formula & space group & system & theory & remark & result & observed \\
\hline
In3PAs2 & Imm2 & (100) surface, 4.3 Å film & GGA-PBEsol & - & mean distance to the closest neighbouring atom 2.531 Å; slab thickness between the outermost nuclei 2.793 Å; shortest interatomic distance 2.485 Å & - \\
Mg$_{4}$Sb$_{2}$O & I4/mmm, #139 & - & GGA-PBEsol & - & cell volume per atom 19.1 Å^3/atom & - \\
CdHgS2 & P3m1 & - & GGA-PBE & doubtful & enthalpy of formation -0.42 eV per atom & - \\
TaVRu2 & P4/mmm & - & PET-MAD-S 1.6 (machine-learned potential) & - & wavenumber of the lowest-lying optical phonon at the Brillouin zone centre (negative if imaginary) 80.25 cm⁻¹ & - \\
Mg2SiSe6S & R3 & sheet, 3 layers & PBE+D3(BJ) & - & cleaving energy 0.37 J/m2 & - \\
Au$_{2}$S$_{3}$ & Fdd2, #43 & - & HSE06@PBE & doubtful: the step to a band edge, which was taken from another method's bands, may not hold here & theoretical energy gap 0.79 eV & - \\
InScAl$_{2}$O$_{6}$ & P2$_{1}$/c, #14 & - & r²SCAN & - & enthalpy of formation -2.87 eV per atom & - \\
Mg$_{2}$AlTaO$_{6}$ & Fm$\bar{3}$m, #225 & - & GGA-PBE & doubtful & directionally averaged hole effective mass (harmonic mean) 1.431 m_0 & - \\
Cd2SSe & R-3m & (11-20) surface, 7.9 Å film & GGA-PBE & - & mean distance to the closest neighbouring atom 2.595 Å; slab thickness between the outermost nuclei 6.501 Å; shortest interatomic distance 2.555 Å & - \\
Pt$_{2}$GeSi & P2$_{1}$/m, #11 & (010) surface plane, 3.7 Å film & GGA-PBE & - & near-Fermi-level density of states (DOS, window half-width ≈ 0.2 eV) 0.578 states/eV per atom & - \\
Li$_{2}$TaNbO$_{6}$ & R3, #146 & - & r²SCAN & - & theoretical energy gap 4.06 eV & - \\
Ag$_{2}$CuAl$_{2}$ & - & (001) thin film, about 9 Å thick ({110} on the underlying tetragonal axes), with Ni for the outermost Ag & GGA-PBE & - & near-Fermi-level density of states (DOS, window half-width ≈ 0.2 eV) 0.361 states/eV per atom & - \\
GaInP$_{2}$ & C2/m, #12 & Te-on-P substitution (Te$_{P}$), 1 in 18 & SevenNet-l3i5 (machine-learned potential) & - & substitution energy E$_{sub}$ -1.47 eV & - \\
MgZn5O6 & P31m & - & GGA-PBE & - & electron effective mass m* 0.19 m_0 & - \\
TaNi$_{2}$ & - & (110) thin film, about 11 Å thick, with Al for the outermost Ni & LDA & - & near-Fermi-level density of states (DOS, window half-width ≈ 0.2 eV) 0.771 states/eV per atom & - \\
Mg2ZnO3 & P21/m & neutral O vacancy (next to 5 Mg and 1 Zn), 24-atom cell & r²SCAN & - & average outward relaxation of the first-neighbor shell around the defect -0.020 Å; largest displacement of a host atom 0.512 Å & - \\
rock-salt CsCl & - & - & PBEsol+D3(BJ) & - & theoretical energy gap 4.99 eV & CsCl (CsCl type, Pm-3m): band gap 8.3 eV (mostly low-temperature values) \\
wurtzite CdTe & P6$_{3}$mc, #186 & (10$\bar{1}$0) surface plane, 4.0 Å film & GGA-PBEsol & - & conduction band minimum below the vacuum level 3.55 eV & CdTe (cubic, F-43m): electron affinity 4.28 eV \\
InAlN$_{2}$ & P3m1, #156 & - & GGA-PBEsol & - & cell volume per atom 12.9 Å^3/atom & - \\
RbLiS & P4/nmm, #129 & (100) surface plane, 13.1 Å film & PET-MAD-S 1.6 (machine-learned potential) & - & surface energy per unit area 0.42 J/m2 & - \\
Sr$_{3}$LaSi$_{8}$ & R32, #155 & Ge-on-Si substitution (Ge$_{Si}$) (site 1 of 2), 1 in 16 & r²SCAN & - & near-Fermi-level density of states (DOS, window half-width ≈ 0.4 eV) 0.325 states/eV per atom & - \\
TiNiSi$_{4}$ & R$\bar{3}$m, #166 & neutral Si vacancy (V$_{Si}$) (7-fold site), 24-atom cell & GGA-PBEsol & - & near-Fermi-level density of states (DOS, window half-width ≈ 0.4 eV) 0.435 states/eV per atom & - \\
γ-TiAl & P4/mmm & (110) surface, 8.0 Å film & r²SCAN & - & WF 4.10 eV & - \\
Ge$_{4}$Si$_{3}$C & R3m, #160 & neutral Ge vacancy (V$_{Ge}$) (site 4 of 4), 32-atom cell & LDA & - & near-Fermi-level density of states (DOS, window half-width ≈ 0.4 eV) 0.192 states/eV per atom & - \\